Computed values

crystal	system	functional	remark	activation barrier (from the adsorbed state) [eV]	transition-state energy (relative to the separated reactants) [eV]	reverse barrier (from the adsorbed state) [eV]
amorphous-phase SiO2, θ(F) = 4.1 nm⁻²	ligand transfer F* + Ga(NMe2)3 → NMe2* + GaF(NMe2)2, which hands NMe2 to a top Si atom (originally bonded to 3 O and 1 F), surface unit cell of 1.45 nm²	rev-vdW-DF2//r²SCAN+rVV10	r2SCAN+rVV10 missed its lab check on barriers; a lower path may exist; one patch of a glass that a learned potential made; the saddle may be that of another motion; the surface is metastable, as it has a lower form	0.53	-0.11	0.88